DFT results

Calculations on C2 Ga1 Nb1 (P6_3mc) (+3% biaxial strain in the (11-20) plane) with MACE-MPA-0 (machine-learned potential) (remark: doubtful: it relaxed to a cell whose proportions differ from the given one's by over 8%) yield an atomic volume of 13.3 Å³/atom. With r²SCAN, we obtain for ordered RuGe0.25Si0.75 (R3) (-4.5% biaxial strain in the (0001) plane) an energy relative to the unstrained structure of 82.83 meV per atom and an average in-plane stress (tensile positive) of -23.01 GPa. With GGA-PBEsol, we obtain for ordered Mg0.2Zn0.8Se0.6Te0.4 (R3m) a crystallographic density Dx of 5.076 g/cm3, a mean nearest-neighbour distance of 2.504 Å, an a of 4.140 Å, a unit-cell parameter c of 51.42 Å and an average Mg-site bond length (4 nearest neighbors) of 2.712 Å. With MACE-MPA-0 (machine-learned potential), we obtain for Al1 Ca1 Hf1 O6 Sr1 (F-43m) (-1.5% biaxial strain in the (001) plane) an atomic volume of 12.2 Å³/atom.